Calculated properties

Compound	Symmetry	Case	Theory	ε_zz (z normal to the (0001) plane) [%]
CdCl2-type MgCl2	-	(0001)-plane biaxial strain: +2%	PBE+D3(BJ)	-1.305
Cd2MgS3	P3m1	+1.2% biaxial strain in the (0001) plane	GGA-PBEsol	-1.076
KLiTa2O6	R3	+1.2% biaxial strain in the (0001) plane	GGA-PBE	-0.893
rhombohedral CoRh	R-3m	(0001)-plane biaxial strain: +3%	GGA-PBE	-1.623
hexagonal MgS	P63mc	(0001)-plane biaxial strain: -1.2%	DFT-LDA	1.137
beta-Si3N4	P63/m	(0001)-plane biaxial strain: -2.4%	GGA-PBEsol	1.172
trigonal SnSi4C5	P3m1	(0001)-plane biaxial strain: -3.6%	GGA-PBE	0.897
trigonal AgKBr2	P-3m1	(0001)-plane biaxial strain: -1.5%	GGA-PBEsol	1.310
rhombohedral SbInNi2O6	R3	(0001)-plane biaxial strain: +2%	GGA-PBEsol	-2.258
trigonal Nb3WS7Se	P3m1	(0001)-plane biaxial strain: +0.5%	PBE+D3(BJ)	-0.156
trigonal WNbCN	P3m1	(0001)-plane biaxial strain: +2.4%	GGA-PBE	-1.006
rhombohedral Y4LaN5	R-3m	(0001)-plane biaxial strain: +2%	GGA-PBE	-1.024
beta-MoSi2	P6222	(0001)-plane biaxial strain: +2%	GGA-PBE	-1.137
Sn4C9Si3	P3m1	+1.6% biaxial strain in the (0001) plane	rVV10	-0.238
rhombohedral Si5Ge4Sn	R3m	(0001)-plane biaxial strain: -1.6%	GGA-PBE	0.721
hexagonal AlBaBO3F2	P-62c	(0001)-plane biaxial strain: -1%	GGA-PBEsol	0.888